DFT results

diffusion of the interstitial O along the Σ3 (112)[1-10] symmetric tilt grain boundary in CsCl-type IrAl
functional: RPBE
remark: not checked against measurements
migration barrier in the easiest direction minus the bulk's, plus the segregation energy: -0.45 eV

diffusion of the Si self-interstitial along the coincidence interface of tetragonal WSi2(110) with N-terminated TiN(111), near-coincidence 4:9 cell, rotated through 0.2°, TiN layer under 1.2% and 0.4% in-plane strain
functional: DFT (PBEsol)
remark: the same calculation in r2SCAN missed its lab check; an idealized interface
migration barrier in the easiest direction minus the bulk's, plus the segregation energy: -5.36 eV